{"formula": "the reaction (CH3)2NNH2* → N(CH3)2* + NH2* on Ru(0001) precovered with 2.5 acac per nm²", "case": "1.59 nm² cell, acac: acetylacetonate", "xc": "harmonic transition-state theory on rev-vdW-DF2", "remark": "this method missed its lab check on clean surfaces' barriers; any barrier to entering the layer is left out; may be too fast, as any rise to the separated fragments isn't counted", "log10 of the reactive sticking probability at 300 °C, assuming no blocking by the layer": -0.5}